DFT results

formula, space group, case, theory, "distance from C to its nearest atom (at the core, charge -1) [Å]", "Löwdin charge of C (at the core, charge -1) [e]", "Hirshfeld moment of C (at the core, charge -1) [μB]", distance of its best site from the core's centre (charge -1) [Å], excess Voronoi volume of its best site in the clean core (charge -1) [%]
Ge, Fd-3m, "interstitial C at the 30° Shockley partial, Burgers vector 1/6⟨112⟩, line along ⟨110⟩, glide plane (111), core structure: glide set, with its core atoms paired along the line, one defect per 16.1 Å of line", r2SCAN meta-GGA, 1.93, -0.61, 0.49, 1.9, 3.3